Computed values

OH-terminated amorphous HfO₂ (6.7 OH nm⁻²), reaction O-[C3H9Si]* + LaCp3 → O-La(C5H5)2* + [C3H9Si]C5H5 (LaCp3 = tris(cyclopentadienyl)lanthanum) at a full inhibitor layer of (dimethylamino)trimethylsilane (bound by SiMe3(NMe2) + H* → SiC3H9* + C2H7N; 2.5 per nm²), less one molecule per cell,, 1.19 nm² cell | optB88-vdW//r²SCAN+rVV10 (remark: not checked against measurements; one patch of a glass that a learned potential made) | reaction energy (from the separated reactants to the adsorbed products): -0.69 eV | reaction energy (from the separated reactants to the separated products): 0.01 eV